DFT results

formula & space group & case & theory & remark & result \\
\hline
MoSi2 & I4/mmm & 0.2 at.% excess Si & RPBE + transition-state theory with r²SCAN vibrations & the same calculation in r2SCAN missed its lab check on diffusion in compounds; a lower path may exist; may not be converged with the cell's size & E$_a$ of the formula-unit net-transport diffusivity (not tracer) at 300 °C, ⊥ c 4.10 eV; common logarithm of the basal-plane net-transport diffusivity (not the tracer value) of whole formula units in cm²/s at 100 °C -58.7; common logarithm of the basal-plane net-transport diffusivity (not the tracer value) of whole formula units in cm²/s at 300 °C -39.4; common logarithm of the basal-plane net-transport diffusivity (not the tracer value) of whole formula units in cm²/s at 400 °C -34.0 \\
H-elimination step cyclo[CH$_2$CH$_2$CH$_2$CH$_2$CH$_2$]* → cyclo[CH$_2$CH$_2$CH$_2$CH$_2$CH]* + H* on an Rh(100) slab & - & - & RPBE//rev-vdW-DF2 & not checked against measurements & surface reaction energy ΔE, each adsorbate in its own cell 0.26 eV \\
single Cr atom adsorbed on monolayer hexagonal BN & - & - & HSE06+D3(BJ)//r²SCAN+rVV10 & the same calculation in r2SCAN+rVV10 missed its lab check on metal adatoms & adatom adsorption energy, E$_{ads}$ = E(slab+atom) − E(slab) − E(atom) -0.337 eV \\
BAs (F-43m) with Sn on 3.12% of the B sites (1.1×10²¹ cm⁻³) & - & periodic array of neutral dopants, at the undoped r2SCAN lattice, no spin-orbit coupling & TASK on r²SCAN geometries & the same calculation in HSE06 missed its lab check & optical mass for the same number of electrons added to the frozen bands of the undoped host 0.347 mₑ; bare plasma energy for the same number of electrons in the rigid bands of the undoped host 2.13 eV \\
O on N's site with added H near the interface of pseudomorphic Al0.25Ga0.75N on GaN(0001) & - & 3.4 Å into the Al0.25Ga0.75N from interface 1, the Ga face, (0001), of GaN against Al0.25Ga0.75N & HISS & one site in one model; its depth differs with its charge; not checked against measurements & reaction energy ΔE of passivation by atom exchange with H$_2$ molecules, for a Fermi level in the middle of the GaN band gap (ΔE < 0 if exothermic) 1.08 eV \\
gallium(III) nitride & P6$_3$mc & N recoil, wurtzite lattice, 4 Ga nearest neighbours, simulation cell of 192 atoms at 0 K, initial velocity at roughly 3° to [10-10] and 59° to the direction towards a bonded neighbour, along a line passing 0.5 Å from the Ga atom 3.7 Å in front, a single 20.6 eV recoil event & HSE06 on r²SCAN geometries & not checked against measurements & stored energy E$_{stored}$ of the displacement damage after structural relaxation 8.02 eV \\
alpha-quartz germania & P3$_1$21 & Ag interstitial & r²SCAN with HSE06 band edges & a lower state may be missing & highest thermodynamically stable charge state 2 e; lowest stable charge state 0.00 e \\
bare (-111) surface of monoclinic HfO$_2$ & - & ligand transfer O* + Hacnac → O-H* + acnac* (acnac = 4-iminopent-2-en-2-olate), which hands acnac to a top Hf atom (originally bonded to 6 O), periodic surface cell, 1.31 nm² in area & transition-state theory on ωB97M-V//r²SCAN+rVV10 & not checked against measurements; the barrier may be largely the molecule's release from another site & log10 k (k in s⁻¹) at 150 °C, starting from the adsorbed state 8.6; log10 k (k in s⁻¹) at 250 °C, starting from the adsorbed state 9.4; log10 k (k in s⁻¹) at 350 °C, starting from the adsorbed state 9.9 \\